{"formula": "amorphous In2O3", "case": "H atom (of a hydroxyl; nearest O at 0.993 and 1.74 Å; its O has In at 2.27 Å (which has 4 O), In at 2.32 Å (5 O), In at 2.34 Å (5 O)) at interstitial H (charge -1; as a hydroxyl; nearest metals In at 2.6 Å, In at 2.7 Å, In at 2.8 Å, In at 2.8 Å and In at 3.1 Å)", "xc": "LAK on r2SCAN geometries", "remark": "such values missed their lab check, which had only other elements; a learned potential made the glass; it may ionize in a larger cell; metals trap two of the electrons, and in HSE06 such forms are almost never as stable as charge +1; includes a lasting rearrangement of the glass", "²H QCC (C_Q) [MHz]": 0.210, "electric field gradient asymmetry parameter": 0.04}
{"formula": "amorphous InGaZnO4", "case": "H atom (neighbours Ga at 1.60 Å (which has 3 O), Zn at 1.77 Å (3 O); nearest O at 2.64 and 2.73 Å) at interstitial H (charge -1; as H on metal; nearest metals Ga at 1.6 Å, Zn at 1.8 Å, Zn at 2.9 Å, Zn at 3.2 Å and Zn at 3.3 Å)", "xc": "HSE06 on r2SCAN geometries", "remark": "such values missed their lab check, which had only other elements; a learned potential made the glass; the structure isn't a minimum in HSE06; usually not the lowest form at this charge", "²H QCC (C_Q) [MHz]": 0.079, "electric field gradient asymmetry parameter": 0.29}
{"formula": "a-InZnO (In:Zn = 1:3)", "case": "H atom (neighbours Zn at 1.67 Å (which has 3 O), Zn at 1.71 Å (4 O); nearest O at 2.45 and 2.56 Å) at interstitial H (charge -1; as H on metal; nearest metals Zn at 1.7 Å, Zn at 1.7 Å, Zn at 2.5 Å, Zn at 2.7 Å and Zn at 2.8 Å)", "xc": "HSE06 on r2SCAN geometries", "remark": "such values missed their lab check, which had only other elements; a learned potential made the glass; usually not the lowest form at this charge", "²H QCC (C_Q) [MHz]": 0.056, "electric field gradient asymmetry parameter": 0.47}
{"formula": "amorphous oxide with a metal composition of In:Ga:Zn = 10:1:1", "case": "H atom (neighbours In at 1.81 Å (which has 4 O), In at 2.14 Å (5 O), In at 2.38 Å (5 O); nearest O at 2.43 and 2.78 Å) at an O vacancy holding one H (charge -1; as H on metal; the missing O was bonded to 4 In; nearest metals In at 2.2 Å, In at 2.2 Å, In at 2.2 Å, In at 2.3 Å and In at 3.6 Å)", "xc": "LAK on r2SCAN geometries", "remark": "such values missed their lab check, which had only other elements; a learned potential made the glass; it may ionize in a larger cell; metals trap two of the electrons, and in HSE06 such forms are almost never as stable as charge +1", "²H QCC (C_Q) [MHz]": 0.056, "electric field gradient asymmetry parameter": 0.30}
{"formula": "a-GaZnO (Ga:Zn = 2:1)", "case": "H atom (neighbours Zn at 1.58 Å (which has 2 O), Zn at 1.69 Å (3 O); nearest O at 2.47 and 2.68 Å) at interstitial H (charge -1; as H on metal; nearest metals Zn at 1.6 Å, Zn at 1.7 Å, Zn at 2.4 Å, Zn at 2.8 Å and Ga at 3.5 Å)", "xc": "HSE06 on r2SCAN geometries", "remark": "such values missed their lab check, which had only other elements; a learned potential made the glass; usually not the lowest form at this charge; includes a lasting rearrangement of the glass", "²H QCC (C_Q) [MHz]": 0.067, "electric field gradient asymmetry parameter": 0.54}
{"formula": "amorphous oxide with a metal composition of In:Ga:Zn = 2:1:1", "case": "H atom (neighbours Zn at 1.64 Å (which has 3 O), In at 1.83 Å (5 O); nearest O at 2.67 and 2.83 Å) at interstitial H (charge -1; as H on metal; nearest metals Zn at 1.6 Å, In at 1.8 Å, In at 3.2 Å, In at 3.4 Å and Ga at 3.5 Å)", "xc": "HSE06 on r2SCAN geometries", "remark": "such values missed their lab check, which had only other elements; a learned potential made the glass; usually not the lowest form at this charge; includes a lasting rearrangement of the glass", "²H QCC (C_Q) [MHz]": 0.084, "electric field gradient asymmetry parameter": 0.15}
{"formula": "amorphous oxide with a metal composition of In:Ga:Zn = 5:1:3", "case": "H atom (neighbours In at 1.89 Å (which has 5 O), In at 1.93 Å (5 O), In at 2.31 Å (5 O); nearest O at 2.53 and 2.57 Å) at an O vacancy holding one H (charge +1; as H on metal; the missing O was bonded to 3 In and 1 Zn; nearest metals Zn at 1.6 Å, In at 2.1 Å, In at 2.6 Å, Zn at 3.0 Å and In at 3.0 Å)", "xc": "HSE06 on r2SCAN geometries", "remark": "such values missed their lab check, which had only other elements; a learned potential made the glass", "²H QCC (C_Q) [MHz]": 0.040, "electric field gradient asymmetry parameter": 0.50}
{"formula": "a-InGaO (In:Ga = 3:1)", "case": "H atom (neighbours In at 1.78 Å (which has 5 O), In at 2.36 Å (5 O); nearest O at 2.54 and 2.67 Å) at an O vacancy holding one H (charge -1; as H on metal; the missing O was bonded to 3 In and 1 Ga; nearest metals Ga at 1.3 Å, In at 1.7 Å, In at 2.6 Å, In at 2.6 Å and In at 3.7 Å)", "xc": "r2SCAN", "remark": "such values missed their lab check, which had only other elements; a learned potential made the glass; metals trap two of the electrons, and in HSE06 such forms are almost never as stable as charge +1", "²H QCC (C_Q) [MHz]": 0.056, "electric field gradient asymmetry parameter": 0.09}
{"formula": "amorphous oxide with a metal composition of In:Ga:Zn = 1:3:2", "case": "H atom (neighbours Ga at 1.55 Å (which has 3 O); nearest O at 2.49 and 2.52 Å) at an O vacancy holding one H (charge -1; as H on metal; the missing O was bonded to 2 Ga and 1 Zn; nearest metals Zn at 1.2 Å, Ga at 1.8 Å, Ga at 2.2 Å, Zn at 3.1 Å and Zn at 3.6 Å)", "xc": "r2SCAN", "remark": "such values missed their lab check, which had only other elements; a learned potential made the glass; metals trap two of the electrons, and in HSE06 such forms are almost never as stable as charge +1; includes a lasting rearrangement of the glass", "²H QCC (C_Q) [MHz]": 0.076, "electric field gradient asymmetry parameter": 0.09}
{"formula": "amorphous oxide with a metal composition of In:Ga:Zn = 4:1:1", "case": "H atom (neighbours In at 1.89 Å (which has 5 O), Zn at 2.01 Å (4 O), In at 2.04 Å (5 O); nearest O at 2.52 and 2.55 Å) at interstitial H (charge -1; as H on metal; nearest metals In at 1.9 Å, Zn at 2.0 Å, In at 2.0 Å, Ga at 3.2 Å and In at 3.5 Å)", "xc": "r2SCAN", "remark": "such values missed their lab check, which had only other elements; a learned potential made the glass; usually not the lowest form at this charge", "²H QCC (C_Q) [MHz]": 0.028, "electric field gradient asymmetry parameter": 0.83}
{"formula": "amorphous oxide with a metal composition of In:Ga:Zn = 2:2:1", "case": "H atom (of a hydroxyl; nearest O at 1.004 and 1.61 Å; its O has Ga at 1.83 Å (which has 4 O), In at 2.16 Å (6 O)) at interstitial H (charge +1; as a hydroxyl; nearest metals Ga at 2.3 Å, Ga at 2.5 Å, Ga at 2.6 Å, In at 2.7 Å and In at 3.5 Å)", "xc": "LAK on r2SCAN geometries", "remark": "such values missed their lab check, which had only other elements; a learned potential made the glass; includes a lasting rearrangement of the glass", "²H QCC (C_Q) [MHz]": 0.177, "electric field gradient asymmetry parameter": 0.09}
{"formula": "amorphous oxide with a metal composition of In:Ga:Zn = 4:2:3", "case": "H atom (neighbours In at 1.93 Å (which has 5 O), In at 2.16 Å (4 O); nearest O at 2.61 and 2.76 Å) at an O vacancy holding two H (charge +2; as one H on metal and a hydroxyl; the missing O was bonded to 4 In; nearest metals In at 2.1 Å, In at 2.3 Å, In at 2.6 Å, In at 2.6 Å and In at 3.3 Å)", "xc": "r2SCAN", "remark": "such values missed their lab check, which had only other elements; a learned potential made the glass", "²H QCC (C_Q) [MHz]": 0.026, "electric field gradient asymmetry parameter": 0.43}
{"formula": "amorphous oxide with a metal composition of In:Ga:Zn = 1:1:2", "case": "H atom (of a hydroxyl; nearest O at 1.002 and 1.56 Å; its O has Zn at 1.89 Å (which has 4 O), Zn at 1.94 Å (4 O), In at 2.29 Å (6 O)) at interstitial H (charge -1; as a hydroxyl; nearest metals Zn at 2.6 Å, Zn at 2.6 Å, Ga at 2.6 Å, Ga at 2.6 Å and In at 2.9 Å)", "xc": "HSE06 on r2SCAN geometries", "remark": "such values missed their lab check, which had only other elements; a learned potential made the glass; metals trap two of the electrons, and in HSE06 such forms are almost never as stable as charge +1; includes a lasting rearrangement of the glass", "²H QCC (C_Q) [MHz]": 0.182, "electric field gradient asymmetry parameter": 0.05}
{"formula": "amorphous In-Zn oxide (In:Zn = 5:1)", "case": "H atom (of a hydroxyl; nearest O at 0.976 and 2.01 Å; its O has In at 2.27 Å (which has 5 O), In at 2.39 Å (6 O), In at 2.43 Å (6 O)) at interstitial H (charge +1; as a hydroxyl; nearest metals In at 2.4 Å, In at 2.5 Å, In at 2.6 Å, In at 2.8 Å and In at 3.3 Å)", "xc": "r2SCAN", "remark": "such values missed their lab check, which had only other elements; a learned potential made the glass", "²H QCC (C_Q) [MHz]": 0.264, "electric field gradient asymmetry parameter": 0.06}
{"formula": "amorphous Ga2O3", "case": "H atom (neighbours Ga at 1.72 Å (which has 5 O), Ga at 1.75 Å (4 O); nearest O at 2.35 and 2.43 Å) at interstitial H (charge -1; as H on metal; nearest metals Ga at 1.7 Å, Ga at 1.8 Å, Ga at 2.6 Å, Ga at 3.2 Å and Ga at 3.4 Å)", "xc": "r2SCAN", "remark": "such values missed their lab check, which had only other elements; a learned potential made the glass; usually not the lowest form at this charge", "²H QCC (C_Q) [MHz]": -0.043, "electric field gradient asymmetry parameter": 0.87}